Computed values

Cs2NiTeO6 (space group P-3m1) by PET-OMAD-S (machine-learned potential) => stiffness matrix element C44 4.63 GPa, ν (Hill average) 0.307
NaGeP (space group R3m) by PET-OMat-S (machine-learned potential) => stiffness matrix element C44 14.60 GPa, ν (Hill average) 0.232, aggregate compressional wave velocity VP 4.735 km/s, shear sound speed (polycrystalline) 2.796 km/s, θD from the mean sound velocity 328.0 K
Y3PdCd2 (space group P4/mmm) by PET-OMat-S (machine-learned potential) => stiffness matrix element C44 30.25 GPa, ν (Hill average) 0.329, aggregate compressional wave velocity VP 3.826 km/s, shear sound speed (polycrystalline) 1.931 km/s, θD from the mean sound velocity 221.3 K
chromium copper zinc nitride CrCu2ZnN (space group P4/mmm) by r²SCAN (remark: doubtful) => stiffness matrix element C44 51.84 GPa, ν (Hill average) 0.316, aggregate compressional wave velocity VP 5.473 km/s, shear sound speed (polycrystalline) 2.840 km/s, θD from the mean sound velocity 414.2 K
rock-salt YSe by LDA => stiffness matrix element C44 14.86 GPa, ν (Hill average) 0.322, aggregate compressional wave velocity VP 4.838 km/s, shear sound speed (polycrystalline) 2.478 km/s, θD from the mean sound velocity 292.0 K
Co-Au-Ga compound CoAu2Ga2 (space group P3m1) by PET-OMat-S (machine-learned potential) => stiffness matrix element C44 27.67 GPa, ν (Hill average) 0.395, aggregate compressional wave velocity VP 3.433 km/s, shear sound speed (polycrystalline) 1.432 km/s, θD from the mean sound velocity 187.0 K
In2Al3P5 (space group R3m) by GFN1-xTB (tight binding) => stiffness matrix element C44 26.52 GPa, ν (Hill average) 0.307, Vickers hardness (empirical model) 4.585 GPa, aggregate compressional wave velocity VP 5.744 km/s, shear sound speed (polycrystalline) 3.030 km/s, θD from the mean sound velocity 352.8 K
Lu2NO (space group R-3m) by SevenNet-l3i5 (machine-learned potential) => stiffness matrix element C44 94.11 GPa, ν (Hill average) 0.279, aggregate compressional wave velocity VP 5.028 km/s, shear sound speed (polycrystalline) 2.783 km/s, θD from the mean sound velocity 393.1 K
magnesium indium manganese chloride MgInMnCl6 (space group P312) by MACE-MPA-0 (machine-learned potential) => stiffness matrix element C44 15.78 GPa, ν (Hill average) 0.309, aggregate compressional wave velocity VP 4.187 km/s, shear sound speed (polycrystalline) 2.202 km/s, θD from the mean sound velocity 249.6 K
CdGeCl6 (space group R-3) by SevenNet-0+D3(BJ) (machine-learned potential) => stiffness matrix element C44 17.44 GPa, ν (Hill average) 0.284, aggregate compressional wave velocity VP 3.802 km/s, shear sound speed (polycrystalline) 2.089 km/s, θD from the mean sound velocity 242.3 K
Na3Eu3Sb2Bi (space group P-62m) by PET-OMat-S (machine-learned potential) => stiffness matrix element C44 25.03 GPa, ν (Hill average) 0.239, aggregate compressional wave velocity VP 3.025 km/s, shear sound speed (polycrystalline) 1.770 km/s, θD from the mean sound velocity 185.3 K
Mg-Y-Pd compound MgY2Pd3 (space group P4/mmm) by GGA-PBEsol => stiffness matrix element C44 39.06 GPa, ν (Hill average) 0.336, aggregate compressional wave velocity VP 4.431 km/s, shear sound speed (polycrystalline) 2.204 km/s, θD from the mean sound velocity 275.3 K